Calculated properties

r²SCAN, for the best-conducting or the mean polarisation predicts that Sm₃Cu₂O₆ (I4/mmm) has a photon energy at which transitions between bands give an ε2 of 1 for the best-conducting or the mean polarisation of 2.37 eV and an energy of the lowest plasmon for the best-conducting or the mean polarisation of 1.54 eV.

r²SCAN, for the best-conducting or the mean polarisation gives Na₄Sn₂P₂Cl₃ (R-3m) a photon energy at which transitions between bands give an ε2 of 1 for the best-conducting or the mean polarisation of 0.98 eV and an energy of the lowest plasmon for the best-conducting or the mean polarisation of 0.58 eV.

r²SCAN, for the best-conducting or the mean polarisation gives Ta3SeS8 (P21/m) a photon energy at which transitions between bands give an ε2 of 1 for the best-conducting or the mean polarisation of 0.50 eV and an energy of the lowest plasmon for the best-conducting or the mean polarisation of 0.94 eV.

r²SCAN, for the best-conducting or the mean polarisation predicts that Ag₂Br (Cmcm) has a photon energy at which transitions between bands give an ε2 of 1 for the best-conducting or the mean polarisation of 2.35 eV and an energy of the lowest plasmon for the best-conducting or the mean polarisation of 1.50 eV.

r²SCAN, for the best-conducting or the mean polarisation gives Ca4DyO5 (R-3m) a photon energy at which transitions between bands give an ε2 of 1 for the best-conducting or the mean polarisation of 1.19 eV and an energy of the lowest plasmon for the best-conducting or the mean polarisation of 2.00 eV.

r²SCAN+rVV10, for the best-conducting or the mean polarisation gives Zr3BeAlC4 (R3m) a photon energy at which transitions between bands give an ε2 of 1 for the best-conducting or the mean polarisation of 1.06 eV and an energy of the lowest plasmon for the best-conducting or the mean polarisation of 1.08 eV.

r²SCAN, for the best-conducting or the mean polarisation predicts that Ca₂YP₂ (P-3m1) has a photon energy at which transitions between bands give an ε2 of 1 for the best-conducting or the mean polarisation of 1.30 eV and an energy of the lowest plasmon for the best-conducting or the mean polarisation of 0.72 eV.

r²SCAN, for the best-conducting or the mean polarisation predicts that TlCdO₂ (P4/mmm) has a photon energy at which transitions between bands give an ε2 of 1 for the best-conducting or the mean polarisation of 1.43 eV and an energy of the lowest plasmon for the best-conducting or the mean polarisation of 1.45 eV.